Computed values

| crystal | space group | system | method | result |
|---|---|---|---|---|
| AsP | P2₁/m, No. 11 | - | HSE06+D3(BJ) | density of states within about 0.4 eV of the Fermi level 0.102 states/eV per atom |
| RbAgF₂ | R3̄m, No. 166 | - | PET-MAD-S 1.6 (machine-learned potential) | lowest optical phonon at the zone centre (negative if imaginary) 75.08 cm⁻¹ |
| MgPd2Cu | - | (110) film, about 11 Å thick, with Mn for the outermost Cu | r2SCAN meta-GGA | net moment 0.46 μB/atom |
| LaPt₃Sb | I4mm, No. 107 | (100)-oriented surface, 10.4 Å thick layer | HSE06 hybrid DFT | density of states within about 0.2 eV of the Fermi level 0.368 states/eV per atom |